First-principles data

| formula | space group | method | result |
|---|---|---|---|
| Co3AgCu4In4 | P3m1 | r2SCAN | density of states within about 0.4 eV of the Fermi level 0.461 states/eV per atom; spin polarisation near the Fermi level -42.25 %; largest spin moment on one atom 1.904 μB |
| monoclinic Al9 Cr2 | No. 14 | PBEsol+SOC | density of states within about 0.4 eV of the Fermi level 0.536 states/eV per atom; largest spin moment on one atom 0.643 μB; largest orbital moment on one atom, in size 0.009 μB |
| PtMoO4 | P-1 | r2SCAN | density of states within about 0.4 eV of the Fermi level 0.302 states/eV per atom; energy relative to the P2/c order 19.35 meV/atom |
| monoclinic C1 N1 Nb1 Ta1 | No. 11 | MS-PBEl | density of states within about 0.4 eV of the Fermi level 0.293 states/eV per atom |